| Formula | Space group | Method | Result | measured |
|---|---|---|---|---|
| NaAlTe₂ | P3̄m1, no. 164 | vdW-DF2 | mean atomic volume 29.6 Å³/atom | - |
| MnCoSi | P63/mmc | PBEsol+DMFT | largest paramagnetic-state d-shell local moment at long times 2.333 μB; largest equal-time local magnetic moment of any d shell 2.804 μB | - |
| Li₂CaPH | Cmcm, no. 63 | SevenNet-0 (machine-learned potential) | formation enthalpy -0.72 eV per atom | - |
| CuAl2-type AgIn₂ | - | HSE12s | computed E_gap 0.00 eV | band gap 0 eV (C16, a metal, no gap) |